Calculations on LaNi2Si2 (I4/mmm) with r2SCAN meta-GGA yield a mean atomic volume of 16.3 Å^3/atom.